Calculated properties

compound  system  method  remark  result
SiO2 on Si0.75Ge0.25(001) strained to the silicon lattice  Si dangling bond (backed by two Si and one Ge, a model of the Pb1 centre) near the interface, 1.0 Å into the Si0.75Ge0.25 from interface 1, total charge -1, reaction: Si-H + H in a bond of the channel → bare Si + H2  HSE06 + transition-state theory with a kT/h prefactor  one path at one site in one model; the bonds that change differ from those named; the reactants have a lower arrangement; this method missed its lab check  log10(kf/s⁻¹) with zero-point energy correction at 125 °C -1.1; log10(kf/s⁻¹) with zero-point energy correction at 400 °C 4.9
ferroelectric o-phase (Pca21) Hf0.5Zr0.5O2 (001) layer between two grounded Ti-terminated TiN (111) contacts  8 cation planes thick, ordered alloy, rock-salt TiN strained to fit the film, abrupt single-domain model, polarization counted from cubic fluorite, with 1/6 O removed for each outermost cation at its top interface, polarized away from the top interface  PBEsol on r2SCAN+rVV10 geometries  the same calculation in HSE06 missed its lab check; the film became distorted at an interface  φBn at the interface where P points from the electrode into the film 0.67 eV; electron barrier Φe at the interface with positive bound polarization charge 0.43 eV; hole barrier height for polarization directed away from the interface 3.34 eV; depth of the valence-band maximum below the electrode Fermi level (P toward the interface) 3.57 eV
amorphous indium gallium zinc oxide with an atomic ratio of In:Ga:Zn = 1:1:2  In atom (with a share of the trapped electrons; neighbours O at 2.16, 2.19, 2.30, 2.56 and 2.57 Å; nearest metal Zn at 2.77 Å; 2.01 Å from the defect) at an O vacancy (charge 0; the missing O was bonded to 2 In and 2 Zn; nearest metals Zn at 1.7 Å, In at 2.0 Å, In at 2.1 Å, Zn at 2.4 Å and In at 3.2 Å)  r2SCAN ΔSCF  not checked against measurements; a learned potential made the glass  EB(In 3d) − ⟨EB(In 3d, defect-free film)⟩ -0.14 eV
anatase cell of 8 TiO2 units with 2 In and 2 Ta occupying Ti positions  lowest arrangement found, stress-free, space group P-1, the ideal anatase cell's axes a ≤ b, single domain at 0 K and fixed strain  LDA  the same calculation in r2SCAN+rVV10 missed its lab check  εr along b between E = −1 and +1 MV/cm 42.5; electric-field-induced polarisation in the b direction under 1 MV/cm 3.67 μC cm⁻²; stored energy density U under an electric field of 1 MV/cm along b 1.81 J/cm³
amorphous HfO2 (6.7 F nm⁻²)  reaction Hf(PMe3)* + PMe3(g) → Hf(PMe3)2* at a top Hf atom (originally bonded to 5 F and 1 O), 1.19 nm² cell  RPBE//r2SCAN+rVV10  not checked against measurements; a state may be metastable; crowded by its periodic images; one patch of a glass that a learned potential made; the surface is metastable, as it has a lower form  energy of reaction for ligand uptake -0.10 eV
gaseous RuCp(SiH3)(CO)⁺  doublet, cation of: carbonyl(cyclopentadienyl)(silyl)ruthenium  ωB97X-D3(BJ)  -  net atomic charge of ruthenium in the Hirshfeld scheme 0.34 e; cyclopentadienyl Hirshfeld charge q(Cp) 0.32 e; total charge of the silyl moiety in the Hirshfeld scheme 0.28 e; CO ligand charge (Hirshfeld) 0.07 e; Ru Hirshfeld spin population 0.71; Hirshfeld spin on Cp 0.16
NF3 on Si-CH3-terminated α-cristobalite SiO2(101) (4.9 Si-CH3 per nm²)  coverage 0.61 per nm², reacted: split into CH3NF2 (with CH3 from the surface, unbound) and F (on Si), 1 F-N bond opened  HSE06-D3//r2SCAN+rVV10  not checked against measurements; other products may be lower  adsorption energy with surface reaction, referenced to the gas-phase molecule (exothermic negative) -3.39 eV
+2 charged peroxide defect (self-trapped holes) in amorphous indium gallium zinc oxide (In:Ga:Zn = 3:2:1)  mean over sites at the top of the valence band, Fermi level at the conduction band minimum, against the perfect film  DD-PBE0  a learned potential made the glass; not checked against measurements, and a related check on crystals missed  E_f (q = +2) 3.85 eV
amorphous indium gallium zinc oxide with an atomic ratio of In:Ga:Zn = 3:1:2  O atom (bonded to 2 In and 1 Zn; 3.76 Å from the defect) at interstitial H (charge +1; as a hydroxyl; nearest metals Zn at 2.5 Å, In at 2.5 Å, Zn at 2.7 Å, In at 2.8 Å and Ga at 3.5 Å)  LAK on r2SCAN geometries  such values missed their lab check; a learned potential made the glass; includes a lasting rearrangement of the glass  nuclear quadrupole coupling constant C_Q of ¹⁷O 5.06 MHz
amorphous indium gallium zinc oxide with an atomic ratio of In:Ga:Zn = 2:1:3  Ga atom (neighbours O at 1.82, 1.85 and 1.87 Å; H at 1.59 Å; nearest metal Zn at 3.03 Å; 1.59 Å from the defect) at an O vacancy holding one H (charge -1; as H on metal; the missing O was bonded to 1 In, 1 Ga and 2 Zn; nearest metals In at 1.9 Å, Ga at 1.9 Å, Zn at 2.4 Å, Zn at 2.4 Å and Zn at 3.4 Å)  HSE06 on r2SCAN geometries  such values missed their lab check; a learned potential made the glass; it may ionize in a larger cell; metals trap two of the electrons, and in HSE06 such forms are almost never as stable as charge +1  ⁷¹Ga QCC (C_Q) 13.9 MHz; quadrupolar asymmetry 0.65
the reaction Al(CH3)2I* → Al(CH3)2* + I* on Al-terminated Al3Ti(110)  -  r2SCAN+rVV10//rev-vdW-DF2  the same calculation in rev-vdW-DF2 missed its lab check; no saddle, as the path falls straight to the products; further bonds break past the saddle; the top lies below the separated reactants or products  top of the proposed energy profile, with the gas-phase reactant as the zero of energy -1.48 eV
gas-phase protolysis Pt(acac)2 + N2H4 → Pt(NH2NH)(acac) + Hacac  Hacac: acetylacetone (enol), acac: acetylacetonate  PBE0-D3(BJ)//ωB97X-D3(BJ)  the same calculation in ωB97M-V missed its lab check on transition metals' reaction enthalpies  enthalpy change from reactants to products at 298 K 63.0 kJ mol⁻¹